Within CCSD(T)//ωB97X-D3(BJ), the Cl-loss channel forming SnH⁻ in DEA to gaseous SnHCl (remark: not checked against measurements) is found to have a thermochemical threshold energy at 0 K of 2.63 eV.